Q: What does PET-OMat-S (machine-learned potential) give for ScPS (P4/nmm) (on the lattice of ScAsS) (remark: without LO-TO splitting)?
A: The highest zone-center phonon is 252 cm-1.

Q: What does AM05 give for MgCd2S3 (P-3m1, #164)?
A: The volume is 19.1 Å³/atom.

Q: What does DFT (r2SCAN) give for Na2In3BrCl4 (C2/m, #12)?
A: The mean distance from Cl to its 6 nearest neighbours is 3.075 Å.

Q: What does HISS give for TiTaRu2 (Cmcm, #63) (remark: doubtful: the average over energy may be far from the value at the Fermi level itself, and can even change the other way)?
A: The density of states within about 0.2 eV of the Fermi level is 0.388 states/eV per atom.

Q: What does DFT (r2SCAN) give for CaAuF5 (P-1, #2) (remark: doubtful: two programs disagree under PBEsol)?
A: The lattice constant b is 5.085 Å.

Q: What does DFT (PBEsol) give for Cu2HgSiSe4 (I-42m, #121)?
A: The elastic constant C44 is 34.14 GPa, the Poisson's ratio (Hill average) is 0.340, the longitudinal speed of sound in a polycrystal is 4.027 km/s, the transverse speed of sound in a polycrystal is 1.981 km/s and the elastic Debye temperature is 235.9 K.

Q: What does EAM (force field) give for Ni3Al (Fm-3m, #225)?
A: The volume is 10.6 Å³/atom.

Q: What does non-SCC DFTB (tight binding) give for w-BN (P63mc) (+2.25% shear strain between [1-100] and [11-20])?
A: The lowest optical phonon at the zone centre (negative if imaginary) is 461.3 cm⁻¹.

Task: estimate the HSE12s result for AlB2-type ScB2.
Answer: density of states within about 0.2 eV of the Fermi level 0.226 states/eV per atom and mean Fermi velocity 7.313 10⁵ m/s

Q: What does DFT (r2SCAN) give for Cs6B2S5O (Pm, #6)?
A: The volume is 48.6 Å³/atom.

Task: estimate the DFT (PBEsol) result for Ta8MnMo (P-1) (at 10 GPa).
Answer: density of states within about 0.2 eV of the Fermi level 0.876 states/eV per atom

In experiments on unstrained Mg3V2O8 (Cmce), the optical gap is 3.85 eV (fundamental absorption boundary, optical absorption).
Q: What does GAM give for Mg3V2O8 (Cmce, #64) (-1% equibiaxial strain in (001))?
A: The theoretical band gap is 3.15 eV.

Q: What does hybrid DFT (HSE06) give for Mg6TeS5 (Cm, #8)?
A: The theoretical band gap is 3.59 eV.

Task: estimate the vdW-DF-cx result for Ti2PtSi2 (C2/m, #12).
Answer: theoretical band gap 0.00 eV

Q: What does r2SCAN+rVV10 give for Cs2Hg3Hf2S8 (P-1) (remark: doubtful)?
A: The hole mass (harmonic mean over directions) is 4.464 m_e.

Task: estimate the DFT (r2SCAN) result for RhCu4 (C2/m, #12).
Answer: volume 12.1 Å³/atom

Q: What does DFT-LDA give for VWNbRu (F-43m, #216)?
A: The Poisson's ratio (Hill average) is 0.310, the longitudinal speed of sound in a polycrystal is 5.941 km/s, the transverse speed of sound in a polycrystal is 3.119 km/s and the elastic Debye temperature is 426.2 K.

Task: estimate the DFT-LDA result for MgSeO4 (I-4, #82) (biaxially strained by +1.5% in the (001) plane, cell otherwise fixed).
Answer: theoretical band gap 4.12 eV

Q: What does r2SCAN+rVV10 give for Sc6AlN7 (Immm, #71)?
A: The volume is 10.9 Å³/atom.

Task: estimate the hybrid DFT (HSE06) result for CaSn2S3 (P-3m1).
Answer: density 4.230 g/cm³, mean distance to the nearest neighbour 2.886 Å, lattice constant a 4.095 Å, lattice constant c 10.10 Å and mean distance from the S site to its 6 nearest neighbours 2.903 Å

Q: What does PET-OMAD-S (machine-learned potential) give for InGa2Al2As5 (Imm2)?
A: The bulk modulus is 62 GPa.

Q: What does DFT-LDA give for Na2Rh (Fm-3m) (at 4 GPa) (remark: doubtful; without LO-TO splitting)?
A: The highest zone-center phonon is 211 cm-1.

Q: What does hybrid DFT (HSE06) give for TaMoB2 (Amm2, #38)?
A: The theoretical band gap is 0.00 eV.

Q: What does DFT (PBEsol) give for Li2HfP2 (P-3m1, #164)?
A: The elastic constant C33 is 114.4 GPa, the elastic constant C44 is 55.10 GPa, the Poisson's ratio (Hill average) is 0.204, the longitudinal speed of sound in a polycrystal is 5.196 km/s, the transverse speed of sound in a polycrystal is 3.167 km/s and the elastic Debye temperature is 410.9 K.